First-principles data

Calculations on a Cl atom (in Cl2S, which has no bond to the surface; bonded to S; one of 2 alike) of reacted SOCl2 (split into Cl2S (with no bond to the surface) and O (on Si)) on OH/H-terminated Si(100)-(2×1) (one of each per dimer, all OH on the same side of the dimer row) (coverage 0.85 × 10¹⁴ cm⁻²) with r²SCAN+rVV10 (remark: the surface is metastable, as it has a lower form; other products may be lower) yield a r(Cl-S) of 2.03 Å and a vertical position with respect to the top non-H surface atom prior to adsorption of 2.4 Å.